DFT results

Within PBEsol, GaVO3 (10-10) (P63/mmc) (film thickness 5.5 Å) is found to have a net magnetic moment of 0.40 μB/atom.

Y2PtGa2 (C2/m) was studied in PET-OMAD-S (machine-learned potential), where its lowest optical phonon at the zone centre (negative if imaginary) equals 64.98 cm⁻¹.

Within LDA (VWN), AlB2-type zirconium diboride (P6/mmm) is found to have a density of states within about 0.4 eV of the Fermi level of 0.105 states/eV per atom.

Within r2SCAN, Bi2CuU (P4/nmm) (remark: not the ground state) is found to have a density of states within about 0.2 eV of the Fermi level of 1.111 states/eV per atom, a spin polarisation near the Fermi level of 76.87 % and a largest spin moment on one atom of 2.494 μB.